According to PET-OMAD-S (machine-learned potential), ordered CoGa0.5Al0.5 (space group P4/mmm, #123) (remark: without LO-TO splitting) has a highest phonon wavenumber at q = 0 (without LO–TO splitting) of 359 1/cm.
According to r2SCAN, Li2ThBr2I4 (space group C2/m, #12) has a lowest zone-centre optic mode frequency (negative when imaginary) of 16.28 1/cm, a mean electronic dielectric constant ε∞ of 3.232 and a long-wavelength refractive index n∞ averaged over polarisation directions of 1.798.
According to SevenNet-l3i5 (machine-learned potential), Sn2PbSi (space group P-6m2) (remark: doubtful: it relaxed to a cell whose proportions differ from the given one's by over 8%) has an elastic stiffness coefficient c44 of 7.66 GPa, a Poisson's ratio νH in the Hill approximation of 0.382, a polycrystalline longitudinal elastic wave velocity vl of 2.919 km/s, a polycrystalline transverse sound velocity of 1.275 km/s and a Debye temperature from elastic wave velocities of 132.7 K.
At the vdW-DF-cx level, AlBNP (space group P3m1) (at 20 GPa) shows an average volume per atom of 10.6 Å^3/atom.